* BaSr₂Zr₂PbO₉ (space group P3m1): mBEEF (remark: doubtful: the cell and its end members may not have kept one structure) energy of mixing from Ba3Zr2PbO9 and Sr3Zr2PbO9 in the P-3m1 structure 0.496 meV/atom